1. Tm<sub>2</sub>Sr<sub>3</sub>Si<sub>5</sub> (P2<sub>1</sub>/m): DFT-r2SCAN formation energy -0.60 eV per atom
2. Mo<sub>2</sub>VN<sub>3</sub> (P2<sub>1</sub>/m), no spin: DFT-r2SCAN formation energy -0.78 eV per atom